Computed values

compound & space group & functional & volume [Å³/atom] \\
\hline
CuBaGe & C2/m & r²SCAN & 26.5 \\